DFT results

Crystal & Theory & Valence offset (film less substrate) [eV] & Conduction offset (film less substrate) [eV] & observed \\
\hline
film of rock-salt LiF(100) on antifluorite Li$_2$O(111), fit 2 & r2SCAN+rVV10 with HSE06 band edges & -4.04 & 1.15 & - \\
film of cubic BaF$_2$(111) on hexagonal MoSe$_2$(0001) & r2SCAN+rVV10 with HSE06 band edges & -3.57 & 3.86 & - \\
film of cubic CaO(100) on cubic Cu$_3$TaSe$_4$(100) & r2SCAN+rVV10 with HSE06 band edges & -0.978 & 1.94 & - \\
film of trigonal SnS$_2$(0001) on chalcopyrite AgAlTe$_2$(101) & r2SCAN+rVV10 with HSE06 band edges & -1.64 & -1.32 & - \\
film of rock-salt MgO(100) on orthorhombic AgCu$_2$PS$_4$(010) & r2SCAN+rVV10 with HSE06 band edges & -0.594 & 3.61 & - \\
Fm-3m CaO(100) on Ia-3 Sc2O3(100) & r2SCAN+rVV10 with HSE06 band edges & 0.693 & 0.319 & - \\
film of ferroelectric orthorhombic HfO$_2$(100) on trigonal SrZn$_2$P$_2$(0001) & r2SCAN+rVV10 with HSE06 band edges & -3.89 & 0.709 & - \\
film of rhombohedral NaBiO$_3$(0001) on α-Cr$_2$O$_3$(01$\bar{1}$2) & r2SCAN+rVV10 with HSE06 band edges & -1.39 & -3.30 & - \\
film of tetragonal BiOF(001) on tetragonal BiOCl(001) & r2SCAN+rVV10 with HSE06 band edges & 0.462 & 1.30 & - \\
film of monoclinic ZrO$_2$(110) on rhombohedral LiNbO$_3$(11$\bar{2}$0) & r2SCAN+rVV10 with HSE06 band edges & 0.418 & 0.584 & - \\
film of cubic NaCl(110) on orthorhombic P(010) & r2SCAN+rVV10 with HSE06 band edges & -3.00 & 3.29 & - \\
film of hexagonal GaN(10$\bar{1}$0) on cubic RbI(100) & r2SCAN+rVV10 with HSE06 band edges & 0.904 & -0.502 & - \\
film of 4H SiC(11$\bar{2}$0) on rhombohedral Ga$_2$O$_3$(01$\bar{1}$2) & r2SCAN+rVV10 with HSE06 band edges & 2.43 & 0.937 & - \\
film of hexagonal BN(0001) on trigonal CaMg$_2$As$_2$(0001) & r2SCAN+rVV10 with HSE06 band edges & -3.55 & 0.122 & - \\
film of cubic Ar(110) on monoclinic Bi$_2$Se$_3$O$_{10}$(100), fit 3 & r2SCAN+rVV10 with HSE06 band edges & -2.06 & 3.66 & - \\
film of cubic CaO(100) on monoclinic ScNbO$_4$(11$\bar{1}$) & r2SCAN+rVV10 with HSE06 band edges & 0.740 & 0.916 & - \\
film of cubic NaF(100) on cubic GaN(100) & r2SCAN+rVV10 with HSE06 band edges & -5.37 & 0.462 & - \\
film of cubic AlP(111)A on cubic GaP(111)B, fit 3 & r2SCAN+rVV10 with HSE06 band edges & -0.652 & -0.600 & the interface of AlP with GaP (zincblende): valence band offset 0.55 eV (GaP's edge is the higher) \\
film of γ-Li$_3$PO$_4$(100) on zircon-type HfSiO$_4$(110) & r2SCAN+rVV10 with HSE06 band edges & 2.70 & 3.37 & - \\
film of cubic NaCl(100) on spinel MgSc$_2$S$_4$(100) & r2SCAN+rVV10 with HSE06 band edges & -1.52 & 2.56 & - \\
film of cubic InP(110) on SnSe(100) (Pnma) & r2SCAN+rVV10 with HSE06 band edges & -0.220 & 0.179 & - \\
film of rhombohedral YOF(01$\bar{1}$2) on tetragonal PbTiO$_3$(100) & r2SCAN+rVV10 with HSE06 band edges & -1.53 & 2.27 & - \\
film of cubic NaBr(110) on tetragonal Cu$_2$HgSiTe$_4$(110), fit 3 & r2SCAN+rVV10 with HSE06 band edges & -2.47 & 2.18 & - \\
film of cubic SrF$_2$(110) on orthorhombic MgTe$_2$O$_5$(110), fit 2 & r2SCAN+rVV10 with HSE06 band edges & -3.33 & 2.47 & - \\
film of orthorhombic CaSO$_4$(100) on olivine-type Ca$_2$GeO$_4$(101) & r2SCAN+rVV10 with HSE06 band edges & -1.24 & 1.53 & - \\
film of rhombohedral ZnPdF$_6$(0001) on cubic Si(111) & r2SCAN+rVV10 with HSE06 band edges & -2.59 & 0.195 & - \\
film of tetragonal TeO$_2$(101) on orthorhombic SrSi$_6$N$_8$(100) & r2SCAN+rVV10 with HSE06 band edges & 0.0372 & -0.279 & - \\
film of monoclinic Ga$_2$O$_3$(100) on cubic BaSnO$_3$(100) & r2SCAN+rVV10 with HSE06 band edges & -0.722 & 0.861 & - \\
film of perovskite YScO$_3$(100) on orthorhombic Bi$_2$S$_3$(100) & r2SCAN+rVV10 with HSE06 band edges & -1.47 & 3.21 & - \\
film of orthorhombic SiS$_2$(010) on cubic SrTiO$_3$(100) & r2SCAN+rVV10 with HSE06 band edges & -0.675 & -0.134 & - \\
film of hexagonal MoS$_2$(0001) on orthorhombic SrSi$_6$N$_8$(010) & r2SCAN+rVV10 with HSE06 band edges & 1.22 & -1.78 & - \\
film of cubic BeSe(110) on hexagonal Mg$_3$BN$_3$(10$\bar{1}$0) & r2SCAN+rVV10 with HSE06 band edges & -0.993 & -0.236 & - \\